Compound & Space group & System & Theory & Remark & VBM depth below vacuum [eV] \\
\hline
Zr3Al2O & P4132 & (001) surface, 5.5 Å film & r2SCAN+rVV10 & - & 3.46 \\
Ba2OHI & - & (100) film, about 12 Å thick (on the ordered crystal's own axes) & TASK & - & 4.53 \\
MnPtSe$_4$ & C2/m & sheet, 1L & DFT-LDA & not the ground state & 5.45 \\
(11$\bar{2}$0) CsHgTlCl$_6$ surface & P312 & slab thickness = 13.7 Å & GAM & - & 7.41 \\
LuSeO3F & P21/m & (010) surface, 6.9 Å film & r²SCAN & - & 6.95 \\
HfSnPtSe$_6$ & Cm & sheet, 1L & r2SCAN+D3(BJ) & - & 5.93 \\
(0 0 1) AuInTe$_2$ surface & I$\bar{4}$2m & slab thickness = 13.8 Å & r²SCAN & - & 5.79 \\
(11$\bar{2}$0) SrCu$_2$Se$_2$ surface & P$\bar{3}$m1 & slab thickness = 6.2 Å & HISS & - & 4.57 \\
Sn2S3 & - & neutral S vacancy (4-fold site) in a sheet, 30-atom cell & GGA-PBEsol & - & 5.16 \\
Sn$_2$Se$_3$Te & Pm & sheet, 2 layers thick & r2SCAN+D3(BJ)-ATM+SOC & doubtful & 5.74 \\
(0 1 0) Sc$_2$Te$_3$ surface & C2/c & slab thickness = 18.3 Å & r²SCAN & - & 5.10 \\
Hf3ZrTiSe10 & Cm & sheet, 1 layer & DFT-LDA & - & 5.58 \\
ZrSHBr & R3m & sheet, 4 layers thick & r2SCAN+D3(BJ)-ATM & doubtful & 6.99 \\
(11$\bar{2}$0) RbY$_2$TlS$_4$ surface & P$\bar{6}$m2 & slab thickness = 8.0 Å & r²SCAN & - & 4.72 \\
(1 0 0) Cs$_2$PbBr$_4$ surface & C2/m & slab thickness = 12.5 Å & HSE & - & 5.97 \\
InSbS & C2/m & sheet, 4 layers thick & r2SCAN+D3(BJ) & - & 5.29 \\
InGaSTe & P$\bar{3}$m1 & sheet, 3 layers thick & OFR2 & doubtful & 5.02 \\
(1 0 1) Zn$_2$GeTe$_4$ surface & I$\bar{4}$2m & slab thickness = 16.0 Å & r²SCAN & - & 5.41 \\
(10$\bar{1}$0) YAuO$_2$ surface & P6$_3$/mmc & slab thickness = 15.3 Å & GGA-PBEsol & - & 5.49 \\
ZrSnS$_4$ & Pmn2$_1$ & sheet, 1L & rev-vdW-DF2 & - & 6.71 \\
Ga3NP2 & I-4m2 & (100) surface, 7.3 Å film & SCAN & - & 5.27 \\
BeTlSbCl6 & P3 & sheet, 1 layer & HSE & doubtful & 5.54 \\
(1 0 0) Ag$_3$BrI$_2$ surface & Imm2 & slab thickness = 11.3 Å & HSE & - & 6.61 \\
ScIn4N5 & Cm & (010) surface, 7.0 Å film & HISS & - & 5.67 \\
(1 1 0) NaBaHgBi surface & F$\bar{4}$3m & slab thickness = 5.7 Å & HISS+SOC & - & 3.22 \\
(100)-oriented Tl2HgSnTe4 surface & I-42m, #121 & 16.8 Å thick film & HSE & - & 5.57 \\
SrZn2As2 & I4/mmm & (100) surface, 8.0 Å film & r²SCAN & - & 3.95 \\
(1 0 0) WVO$_4$ surface & P$\bar{4}$2$_1$m & slab thickness = 9.4 Å & HISS & - & 5.80 \\
(0 0 1) MgY$_2$F$_8$ surface & C2/m & slab thickness = 12.9 Å & GGA-PBEsol & - & 7.95 \\
(1 1 0) Cu$_2$HfSe$_3$ surface & C2/m & slab thickness = 7.5 Å & HLE16 & - & 6.83 \\
MgZnS2 & I-42d & (110) surface, 9.8 Å film & TM & - & 6.23 \\
InMnI$_3$ & - & (110) film, slab thickness of about 8 Å, surface indexed in the ordered cell & GGA-PBEsol & not the ground state & 5.68 \\